Calculations on the vacancy-scandium pair (V_Al–Sc_Al) in w-aluminum nitride (net spin 2 μB at charge -1 and 1 μB at charge -2) with HSE06 hybrid DFT (remark: such energies were too low in their lab check) yield a classical (Franck-Condon) emission energy for radiative electron capture at charge -1 of 2.48 eV, a vertical optical transition energy for electron ionization at q = -2 of 3.91 eV, a vertical luminescence energy for valence-band hole capture, initial defect charge -2 of 1.68 eV and a vertical photoionization energy for hole emission from charge state -1 of 3.11 eV.

With DD-r2SCAN, we obtain for the vacancy-calcium pair (V_O–Ca_Ga) in monoclinic gallium(III) oxide (on the O site with 3 Ga neighbours at a mean 1.91 Å and the Ga site with 6 O neighbours at a mean 2.00 Å, net spin 1 μB at charge 0 and 0 μB at charge -1, in a metastable form at charge -1) (remark: one charge is never the lowest (negative U); the host also self-traps holes; such values missed their lab check) a vertical luminescence energy for valence-band hole capture, initial defect charge -1 of 2.58 eV and a vertical photoionization energy for hole emission from charge state 0 of 5.32 eV.

Calculations on nickel at an interstitial site in monoclinic hafnia (net spin 1 μB at charge -1 and 0 μB at charge -2) with HSE06 hybrid DFT (remark: one charge is never the lowest (negative U); a lower electronic state was found; the host also self-traps holes; such energies were too low in their lab check) yield a vertical luminescence energy for valence-band hole capture, initial defect charge -2 of 3.34 eV.

Calculations on a substitutional technetium impurity at the silicon site in β-silicon nitride (#176) (net spin 2 μB at charge +1 and 1 μB at charge 0) with r2SCAN meta-GGA (remark: such energies were too low in their lab check) yield a classical (Franck-Condon) emission energy for radiative electron capture at charge +1 of 3.13 eV, a vertical optical transition energy for electron ionization at q = 0 of 4.25 eV, a vertical luminescence energy for valence-band hole capture, initial defect charge 0 of 0.74 eV and a vertical photoionization energy for hole emission from charge state +1 of 1.86 eV.

With HISS, we obtain for Mg on Al's site next to a vacancy of O in α-Al2O3 (R-3c) (net spin 0 μB at charge +1 and 1 μB at charge 0) (remark: such values missed their lab check) a classical (Franck-Condon) emission energy for radiative electron capture at charge +1 of 3.16 eV, a vertical optical transition energy for electron ionization at q = 0 of 6.50 eV, a vertical luminescence energy for valence-band hole capture, initial defect charge 0 of 2.95 eV and a vertical photoionization energy for hole emission from charge state +1 of 6.28 eV.

Calculations on vanadium (V, which isn't a vacancy) on Zr's site in monoclinic ZrO2 (P21/c) (net spin 0 μB at charge +1 and 1 μB at charge 0) with HSE06 hybrid DFT (remark: such energies were too low in their lab check) yield a classical (Franck-Condon) emission energy for radiative electron capture at charge +1 of 2.23 eV and a vertical optical transition energy for electron ionization at q = 0 of 4.55 eV.

With HSE06 hybrid DFT, we obtain for a substitutional bismuth impurity at the yttrium site in cubic yttria (on the Y site with 6 O neighbours at a mean 2.28 Å, net spin 1 μB at charge -1 and 0 μB at charge -2, in a metastable form at charge -2) (remark: one charge is never the lowest (negative U); the host also self-traps holes; such energies were too low in their lab check) a vertical luminescence energy for valence-band hole capture, initial defect charge -2 of 3.34 eV.

With HSE06 hybrid DFT, we obtain for the potassium-carbon pair (K_i–C_O) in α-quartz silica (net spin 0 μB at charge +3 and 1 μB at charge +2) (remark: it has rearranged away from the named sites; the same atoms are lower as another defect; the pair isn't bound at some charges; an unsure charge correction; such energies were too low in their lab check) a classical (Franck-Condon) emission energy for radiative electron capture at charge +3 of 4.64 eV and a vertical photoionization energy for hole emission from charge state +3 of 3.18 eV.

Calculations on the fluorine-vacancy pair (F_i–V_Ga) in wurtzite gallium nitride (net spin 2 μB at charge 0 and 1 μB at charge -1) with DD-r2SCAN (remark: the same atoms are lower as another defect; the spin is unsure; such values missed their lab check) yield a classical (Franck-Condon) emission energy for radiative electron capture at charge 0 of 1.15 eV, a vertical optical transition energy for electron ionization at q = -1 of 2.41 eV, a vertical luminescence energy for valence-band hole capture, initial defect charge -1 of 1.28 eV and a vertical photoionization energy for hole emission from charge state 0 of 2.54 eV.

Calculations on Au on Hf's site in HfZrO4 (Pc) (net spin 1 μB at charge -4 and 0 μB at charge -5, in a metastable form at charge -4) with DD-r2SCAN (remark: one charge is never the lowest (negative U); it has rearranged away from the named sites; an unsure charge correction; such values missed their lab check) yield a classical (Franck-Condon) emission energy for radiative electron capture at charge -4 of 1.15 eV and a vertical optical transition energy for electron ionization at q = -5 of 3.38 eV.

Calculations on a substitutional bismuth impurity at the lanthanum site in hexagonal lanthana (net spin 0 μB at charge +2 and 1 μB at charge +1) with DD-r2SCAN (remark: one charge is never the lowest (negative U); such values missed their lab check) yield a classical (Franck-Condon) emission energy for radiative electron capture at charge +2 of 2.05 eV and a vertical optical transition energy for electron ionization at q = +1 of 5.76 eV.

With HISS, we obtain for Cr on Ti's site in rutile TiO2 (P42/mnm) (net spin 0 μB at charge +2 and 1 μB at charge +1) (remark: a lower electronic state was found; depends on the cell's size; such values missed their lab check) a classical (Franck-Condon) emission energy for radiative electron capture at charge +2 of 2.50 eV.

Calculations on a magnesium vacancy in cubic magnesium oxide (#225) (net spin 3 μB at charge +1 and 2 μB at charge 0) with HISS (remark: such values missed their lab check) yield a classical (Franck-Condon) emission energy for radiative electron capture at charge +1 of 5.60 eV and a vertical photoionization energy for hole emission from charge state +1 of 2.21 eV.

Calculations on Sb on Si's site next to interstitial Si in diamond cubic Si (Fd-3m) (net spin 0 μB at charge +3 and 1 μB at charge +2, in a metastable form at charge +2) with HSE06 hybrid DFT (remark: the pair isn't bound at some charges; such energies were too low in their lab check) yield a classical (Franck-Condon) emission energy for radiative electron capture at charge +3 of 0.64 eV and a vertical photoionization energy for hole emission from charge state +3 of 0.50 eV.

With HISS, we obtain for a substitutional mercury impurity at the titanium site in tetragonal STO (net spin 0 μB at charge +2 and 1 μB at charge +1) (remark: one charge is never the lowest (negative U); depends on the cell's size; may include a distortion of the host itself; such values missed their lab check) a classical (Franck-Condon) emission energy for radiative electron capture at charge +2 of 1.14 eV, a vertical optical transition energy for electron ionization at q = +1 of 3.82 eV, a vertical luminescence energy for valence-band hole capture, initial defect charge +1 of 0.24 eV and a vertical photoionization energy for hole emission from charge state +2 of 2.91 eV.

With DD-r2SCAN, we obtain for Rh on Ge's site in rutile GeO2 (P42/mnm) (net spin 1 μB at charge 0 and 0 μB at charge -1) (remark: such values missed their lab check) a classical (Franck-Condon) emission energy for radiative electron capture at charge 0 of 1.81 eV, a vertical optical transition energy for electron ionization at q = -1 of 3.35 eV, a vertical luminescence energy for valence-band hole capture, initial defect charge -1 of 1.65 eV and a vertical photoionization energy for hole emission from charge state 0 of 3.19 eV.

With DD-r2SCAN, we obtain for a nitrogen vacancy in h-boron nitride (#194) (net spin 1 μB at charge 0 and 0 μB at charge -1) (remark: such values missed their lab check) a classical (Franck-Condon) emission energy for radiative electron capture at charge 0 of 0.94 eV, a vertical optical transition energy for electron ionization at q = -1 of 2.53 eV, a vertical luminescence energy for valence-band hole capture, initial defect charge -1 of 4.21 eV and a vertical photoionization energy for hole emission from charge state 0 of 5.79 eV.